- In2GaAsSb2 (P-4m2): r2SCAN enthalpy of formation -0.27 eV atom⁻¹
- CaAg3Si2 (#65): PBEsol calculated electronic band gap 0.00 eV
- In3Al (Cmmm): PBEsol (remark: without LO-TO splitting) top zone-centre optical mode 163 1/cm
- MgTiAuCu (#216): EAM (force field) G_Hill 22.38 GPa, VRH Young's modulus 63.25 GPa, C11 129.3 GPa, C12 117.0 GPa, C44 48.89 GPa, polycrystalline Poisson's ratio ν (Hill average) 0.413
- A15 Nb3Ge, +1.5% [001] uniaxial strain: HSE06 calculated electronic band gap 0.00 eV; vs experiment: unstrained Nb3Ge (A15, Pm-3n): band gap 0 eV (a metal, no gap)
- InGa4AlSb6 (#156), -3% [11-20] uniaxial strain: MACE-MPA-0 (machine-learned potential) (remark: without LO-TO splitting) top zone-centre optical mode 285 1/cm
- Sr2BiSbO6 (#148): PBEsol+U+D3(BJ) atomic volume 14.4 Å^3/atom
- Cs2P2SO5 (#44): HSE06 theoretical density 2.898 g cm⁻³, average nearest-neighbor distance 1.939 angstrom, a 6.840 angstrom, b 8.658 angstrom, lattice parameter c 8.511 angstrom, mean nearest-neighbour (NN) separation for sulfur 2.130 angstrom
- BaPtO3 (#63): PET-OMAD-S (machine-learned potential) K0 150 GPa
- K2CuIrH6 (#164), biaxially strained by +0.5% in the (0001) plane: PBEsol+SOC (remark: without LO-TO splitting) top zone-centre optical mode 1941 1/cm
- SrCu2O3 (Cmmm): vdW-DF3-opt1 near-Fermi-level density of states (DOS, window half-width ≈ 0.2 eV) 0.311 states/eV per atom
- NbRhCo2Ni2 (#44): LDA (remark: doubtful) enthalpy of formation -0.22 eV atom⁻¹
- cubic SrF2 (#225), Pnma starting geometry: PBEsol longitudinal wave speed cL in a polycrystal 5.250 km/s, transverse elastic wave velocity in the polycrystal 2.820 km/s, θD from elastic constants 372.1 K; vs experiment: longitudinal speed of sound 5.249 km/s (fluorite, 298 K, Hill average of single-crystal constants, ultrasonic pulse), transverse speed of sound 2.84 km/s (fluorite, polycrystal), Debye temperature 380 K
- HfSSe (P63mc): SG4 calculated lowest direct bandgap 1.563 eV
- CdHg3Se2Te2 (Cmm2): PBEsol lowest zone-center optical phonon frequency (negative if imaginary) 16.48 1/cm
- TaNb2VC4 (#156): PBEsol near-Fermi-level density of states (DOS, window half-width ≈ 0.2 eV) 0.646 states/eV per atom
- Zr3N2 (#166), -2.4% [1-100] uniaxial strain: PET-MAD-S 1.6 (machine-learned potential) lowest zone-center optical phonon frequency (negative if imaginary) 99.42 1/cm
- Bi4Se4IBr2Cl (#8): LDA K0 23 GPa
- La3Ga2 (#139): PBEsol (remark: without LO-TO splitting) top zone-centre optical mode 132 1/cm
- NaInS2 (P-3m1): r2SCAN a 3.798 angstrom, lattice parameter c 6.773 angstrom, theoretical density 3.962 g cm⁻³, average nearest-neighbor distance 2.711 angstrom, avg. distance from S to its 6 NNs 2.776 angstrom
- Na2PbGeSe4 (#8), biaxially strained by +2.25% in the (010) plane: r2SCAN lowest zone-center optical phonon frequency (negative if imaginary) 28.82 1/cm
- LaBrClI (#6), +3.38% shear, axes [100] and [010]: r2SCAN lowest zone-center optical phonon frequency (negative if imaginary) 60.05 1/cm
- AgBiF4 (#141), under biaxial strain of +2.4% in the (001) plane, other dimensions fixed: PBEsol calculated electronic band gap 2.94 eV
- Ga5As4Sb (Imm2): r2SCAN theoretical density 5.353 g cm⁻³, average nearest-neighbor distance 2.471 angstrom, a 4.078 angstrom, b 20.37 angstrom, lattice parameter c 5.751 angstrom, mean bond length between the Ga site and its 4 nearest neighbours 2.496 angstrom